{"formula": "As dangling bond (back-bonded to two Ga and one Al) near the Al2O3/As-terminated GaAs(001) interface", "case": "1.0 Å into the GaAs from interface 2, the lower As-terminated (001) face of GaAs against Al2O3, total charge 0, reaction: As• + NH3 → As-NH2 + H", "xc": "RPBE + transition-state theory with a kT/h prefactor", "remark": "one path at one site in one model; the released atom ends up bonded, not free; not checked against measurements", "log10 of the zero-point-corrected forward rate per second (at 125 °C)": -3.2, "log10 of the zero-point-corrected forward rate per second (at 400 °C)": 3.6}
{"formula": "O vacancy near the interface of SiO2 on Si-strained Si0.75Ge0.25(001)", "case": "2.0 Å into the amorphous SiO2 from interface 1, total charge 0, reaction: Si-Si + HCl → Si-Cl + H-Si", "xc": "HISS + transition-state theory with a kT/h prefactor", "remark": "one path at one site in one model; may include a change elsewhere in the stack; not checked against measurements", "log10 of the zero-point-corrected forward rate per second (at 125 °C)": -0.4, "log10 of the zero-point-corrected forward rate per second (at 400 °C)": 5.2, "log10 of the zero-point-corrected reverse rate per second (at 125 °C)": -20.7, "log10 of the zero-point-corrected reverse rate per second (at 400 °C)": -6.7}
{"formula": "a Ga dangling bond (backed by three N) near the interface of SiO2 on the polar faces of Al0.25Ga0.75N", "case": "0.6 Å into the Al0.25Ga0.75N from interface 1, the metal face, (0001), of Al0.25Ga0.75N against SiO2, total charge 0, reaction: Ga-F + H2O → Ga-OH + HF", "xc": "RPBE + transition-state theory with a kT/h prefactor", "remark": "one path at one site in one model; not checked against measurements", "log10 of the zero-point-corrected forward rate per second (at 125 °C)": 2.8, "log10 of the zero-point-corrected forward rate per second (at 400 °C)": 7.1}
{"formula": "oxygen vacancy near the SiO2/Ge(001) interface", "case": "0.5 Å into the amorphous SiO2 from interface 1, total charge +1, reaction: Si-H-Ge → Si-Ge + H on a nearby anion", "xc": "r2SCAN + transition-state theory with a kT/h prefactor", "remark": "one path at one site in one model; not checked against measurements", "log10 of the zero-point-corrected forward rate per second (at 125 °C)": -8.4, "log10 of the zero-point-corrected forward rate per second (at 400 °C)": 0.6}
{"formula": "normal Si-O bond near the interface of a-Al2O3 on a-SiO2", "case": "0.4 Å into the amorphous Al2O3 from interface 1, total charge 0, reaction: Si-O + H2 → Si-H + H-O", "xc": "RPBE + transition-state theory with a kT/h prefactor", "remark": "one path at one site in one model; more than one step, with one saddle converged; not checked against measurements", "log10 of the zero-point-corrected forward rate per second (at 125 °C)": -22.4, "log10 of the zero-point-corrected forward rate per second (at 400 °C)": -7.7, "log10 of the zero-point-corrected reverse rate per second (at 125 °C)": -12.2, "log10 of the zero-point-corrected reverse rate per second (at 400 °C)": -1.7}
{"formula": "O vacancy defect near the interface of an amorphous SiO2 film with a β-Ga2O3(-201) substrate", "case": "5.1 Å into the amorphous SiO2 from interface 1, total charge +1, reaction: Si-H-Si → Si-Si + H on a nearby anion", "xc": "HISS + transition-state theory with a kT/h prefactor", "remark": "one path at one site in one model; not checked against measurements", "log10 of the zero-point-corrected forward rate per second (at 125 °C)": -19.9, "log10 of the zero-point-corrected forward rate per second (at 400 °C)": -6.2}
{"formula": "intact Si-O bond near the SiO2/4H-SiC interface on the (11-20) face", "case": "0.2 Å into the 4H-SiC from interface 1, total charge 0, reaction: Si-O + H2O → Si-OH + H-O", "xc": "r2SCAN+rVV10 + transition-state theory with a kT/h prefactor", "remark": "one path at one site in one model; may include a change elsewhere in the stack; not checked against measurements", "log10 of the zero-point-corrected forward rate per second (at 125 °C)": -30.8, "log10 of the zero-point-corrected forward rate per second (at 400 °C)": -12.7}
{"formula": "SiO2 on Si0.5Ge0.5(001) with the in-plane lattice parameter of the Si0.5Ge0.5 fixed to that of Si", "case": "Si dangling bond (backed by two Si and one Ge, a model of the Pb1 centre) near the interface, 1.0 Å into the Si0.5Ge0.5 from interface 1, total charge 0, reaction: Si-H → H in one of that atom's back bonds", "xc": "r2SCAN + transition-state theory with a kT/h prefactor", "remark": "one path at one site in one model; the same calculation in HSE06 missed its lab check", "log10 of the zero-point-corrected forward rate per second (at 125 °C)": -10.7, "log10 of the zero-point-corrected forward rate per second (at 400 °C)": -0.8}
{"formula": "a regular N atom near the interface of Si3N4 on Si(001)", "case": "2.3 Å into the amorphous Si3N4 from interface 2, total charge +1, reaction: H in a bond of the channel → H on the interface's N", "xc": "r2SCAN + transition-state theory with a kT/h prefactor", "remark": "one path at one site in one model; not checked against measurements", "log10 of the zero-point-corrected forward rate per second (at 125 °C)": -13.3, "log10 of the zero-point-corrected forward rate per second (at 400 °C)": -2.4, "log10 of the zero-point-corrected reverse rate per second (at 125 °C)": -8.0, "log10 of the zero-point-corrected reverse rate per second (at 400 °C)": 0.8}
{"formula": "N vacancy near the interface of SiO2 on the polar faces of GaN", "case": "0.7 Å into the GaN from interface 2, the N face, (000-1), of GaN against SiO2, total charge +1, reaction: among the atoms of the N vacancy + H2, a step that breaks Ga-H and Si-H and forms Ga-H and Si-H", "xc": "r2SCAN + transition-state theory with a kT/h prefactor", "remark": "one path at one site in one model; a more direct path may be much lower; not checked against measurements", "log10 of the zero-point-corrected forward rate per second (at 125 °C)": 1.8, "log10 of the zero-point-corrected forward rate per second (at 400 °C)": 6.6}
{"formula": "intact Si-O bond near the interface of HfO2/SiO2 on Si-strained Si0.75Ge0.25(001)", "case": "0.5 Å into the amorphous SiO2 from interface 1, the upper (001) face of Si0.75Ge0.25 against SiO2, total charge 0, reaction: Si-O + HCl → Si-Cl + H-O", "xc": "HSE06 + transition-state theory with a kT/h prefactor", "remark": "one path at one site in one model; an end point may not be fully relaxed; not checked against measurements", "log10 of the zero-point-corrected forward rate per second (at 125 °C)": 4.0, "log10 of the zero-point-corrected forward rate per second (at 400 °C)": 7.8, "log10 of the zero-point-corrected reverse rate per second (at 125 °C)": 5.1, "log10 of the zero-point-corrected reverse rate per second (at 400 °C)": 8.5}
{"formula": "oxygen vacancy near the SiO2/Si(001) interface", "case": "5.9 Å into the amorphous SiO2 from interface 1, total charge 0, reaction: Si-Si + HCl → Si-Cl + H-Si", "xc": "HSE06 + transition-state theory with a kT/h prefactor", "remark": "one path at one site in one model; an end point may not be fully relaxed; may include a change elsewhere in the stack; not checked against measurements", "log10 of the zero-point-corrected forward rate per second (at 125 °C)": -12.2, "log10 of the zero-point-corrected forward rate per second (at 400 °C)": -1.7, "log10 of the zero-point-corrected reverse rate per second (at 125 °C)": -5.6, "log10 of the zero-point-corrected reverse rate per second (at 400 °C)": 2.2}
{"formula": "near-interface Ge dangling bond with three Ge back-bonds at GeO2/Ge(111)", "case": "1.0 Å into the Ge from interface 1, total charge 0, reaction: Ge• + H2 → Ge-H + H", "xc": "HISS + transition-state theory with a kT/h prefactor", "remark": "one path at one site in one model; the released atom ends up bonded, not free; may include a change elsewhere in the stack; the reactants have a lower arrangement; not checked against measurements", "log10 of the zero-point-corrected forward rate per second (at 125 °C)": -1.2, "log10 of the zero-point-corrected forward rate per second (at 400 °C)": 4.8}
{"formula": "O vacancy in the vicinity of the a-SiO2/a-La2O3 interface", "case": "1.5 Å into the amorphous La2O3 from interface 2, total charge +1, reaction: H in the O vacancy → the vacancy + H on a nearby anion", "xc": "r2SCAN + transition-state theory with a kT/h prefactor", "remark": "one path at one site in one model; may include a change elsewhere in the stack; a lower spin state wasn't relaxed; not checked against measurements", "log10 of the zero-point-corrected forward rate per second (at 125 °C)": -20.8, "log10 of the zero-point-corrected forward rate per second (at 400 °C)": -6.8, "log10 of the zero-point-corrected reverse rate per second (at 125 °C)": 7.1, "log10 of the zero-point-corrected reverse rate per second (at 400 °C)": 9.7}
{"formula": "regular Si-O bond near the interface of the (100) face of orthorhombic Hf0.5Zr0.5O2 on amorphous SiO2", "case": "0.6 Å into the amorphous SiO2 from interface 1, total charge 0, reaction: among the atoms of Si-O + NH3, a step that breaks Hf-O, Hf-O and N-H and forms Hf-O and O-H", "xc": "RPBE + transition-state theory with a kT/h prefactor", "remark": "one path at one site in one model; a more direct path may be much lower; not checked against measurements", "log10 of the zero-point-corrected forward rate per second (at 125 °C)": -21.5, "log10 of the zero-point-corrected forward rate per second (at 400 °C)": -7.2, "log10 of the zero-point-corrected reverse rate per second (at 125 °C)": 10.1, "log10 of the zero-point-corrected reverse rate per second (at 400 °C)": 11.5}
{"formula": "nitrogen vacancy (V_N) in the vicinity of the HfO2/GaN(0001) interface", "case": "0.9 Å into the GaN from interface 2, the N face, (000-1), of GaN against HfO2, total charge +2, reaction: H in the N vacancy → the vacancy + H on a nearby anion", "xc": "HSE06 + transition-state theory with a kT/h prefactor", "remark": "one path at one site in one model; not checked against measurements", "log10 of the zero-point-corrected forward rate per second (at 125 °C)": -12.3, "log10 of the zero-point-corrected forward rate per second (at 400 °C)": -1.8}
{"formula": "dangling bond on an As atom back-bonded to one As, one Ga and one In, near the interface between Al2O3 and In0.5Ga0.5As(001) terminated by As", "case": "1.3 Å into the In0.5Ga0.5As from interface 1, the upper As-terminated (001) face of In0.5Ga0.5As against Al2O3, total charge 0, reaction: among the atoms of As-H + HCl, a step that breaks As-H and As-H and forms H-H", "xc": "r2SCAN + transition-state theory with a kT/h prefactor", "remark": "one path at one site in one model; a more direct path may be much lower; not checked against measurements", "log10 of the zero-point-corrected forward rate per second (at 125 °C)": -9.8, "log10 of the zero-point-corrected forward rate per second (at 400 °C)": -0.3, "log10 of the zero-point-corrected reverse rate per second (at 125 °C)": -0.5, "log10 of the zero-point-corrected reverse rate per second (at 400 °C)": 5.2}
{"formula": "threefold-coordinated C with one dangling bond and three C neighbours, near the SiO2/diamond(111) interface", "case": "0.7 Å into the diamond from interface 1, total charge 0, reaction: C• + HF → C-F + H", "xc": "r2SCAN + transition-state theory with a kT/h prefactor", "remark": "one path at one site in one model; not checked against measurements", "log10 of the zero-point-corrected forward rate per second (at 125 °C)": -22.4, "log10 of the zero-point-corrected forward rate per second (at 400 °C)": -7.8, "log10 of the zero-point-corrected reverse rate per second (at 125 °C)": 2.3, "log10 of the zero-point-corrected reverse rate per second (at 400 °C)": 6.9}
{"formula": "normal Zr-O bond near the interface of a-ZrO2 on a-Al2O3", "case": "1.3 Å into the amorphous ZrO2 from interface 1, total charge 0, reaction: Zr-O + H2 → Zr-H + H-O", "xc": "HISS + transition-state theory with a kT/h prefactor", "remark": "one path at one site in one model; an end point may not be fully relaxed; more than one step, with one saddle converged; not checked against measurements", "log10 of the zero-point-corrected forward rate per second (at 125 °C)": 8.1, "log10 of the zero-point-corrected forward rate per second (at 400 °C)": 10.3}
{"formula": "normal Al-O bond near the interface of a-Al2O3 on a MoS2 monolayer", "case": "2.1 Å into the amorphous Al2O3 from interface 1, total charge 0, reaction: Al-O + H2 → Al-H + H-O", "xc": "HSE06+D3(BJ) + transition-state theory with a kT/h prefactor", "remark": "one path at one site in one model; may include a change elsewhere in the stack; not checked against measurements", "log10 of the zero-point-corrected forward rate per second (at 125 °C)": -8.1, "log10 of the zero-point-corrected forward rate per second (at 400 °C)": 0.7}
{"formula": "an O vacancy near the interface of HfO2 on Ga-terminated GaAs(001)", "case": "0.1 Å into the GaAs from interface 1, the upper cation-terminated (001) face of GaAs against HfO2, total charge 0, reaction: the O vacancy + H2 → 2 H on its cations", "xc": "HSE06 + transition-state theory with a kT/h prefactor", "remark": "one path at one site in one model; not checked against measurements", "log10 of the zero-point-corrected forward rate per second (at 125 °C)": -5.7, "log10 of the zero-point-corrected forward rate per second (at 400 °C)": 2.1}
{"formula": "Ge dangling bond with two Ge and one O back bonds near the Ge(001)/Al2O3 interface", "case": "0.3 Å into the Ge from interface 2, the lower (001) face of Ge against Al2O3, total charge 0, reaction: Ge-H + H2O → Ge-OH + H2", "xc": "r2SCAN + transition-state theory with a kT/h prefactor", "remark": "one path at one site in one model; not checked against measurements", "log10 of the zero-point-corrected forward rate per second (at 125 °C)": -6.2, "log10 of the zero-point-corrected forward rate per second (at 400 °C)": 1.8, "log10 of the zero-point-corrected reverse rate per second (at 125 °C)": 4.2, "log10 of the zero-point-corrected reverse rate per second (at 400 °C)": 8.0}
{"formula": "Si dangling bond back-bonded to two Si atoms and one O atom near the interface of a Si(001)/SiO2/Al-doped HfO2 stack", "case": "0.4 Å into the Si from interface 4, the lower (001) face of Si against SiO2, total charge 0, reaction: Si• + H2 → Si-H + H", "xc": "r2SCAN+rVV10 + transition-state theory with a kT/h prefactor", "remark": "one path at one site in one model; the released atom ends up bonded, not free; an end point may not be fully relaxed; more than one step, with one saddle converged; the path dips below its start; the reactants have a lower arrangement; the same calculation in HSE06 missed its lab check", "log10 of the zero-point-corrected forward rate per second (at 125 °C)": 5.1, "log10 of the zero-point-corrected forward rate per second (at 400 °C)": 8.5}
{"formula": "V_O near the interface of m-HfO2 (001) over amorphous SiO2", "case": "6.0 Å into the amorphous SiO2 from interface 1, total charge 0, reaction: Si-Si + HF → Si-F + H-Si", "xc": "RPBE + transition-state theory with a kT/h prefactor", "remark": "one path at one site in one model; not checked against measurements", "log10 of the zero-point-corrected forward rate per second (at 125 °C)": -8.0, "log10 of the zero-point-corrected forward rate per second (at 400 °C)": 0.8, "log10 of the zero-point-corrected reverse rate per second (at 125 °C)": -18.6, "log10 of the zero-point-corrected reverse rate per second (at 400 °C)": -5.5}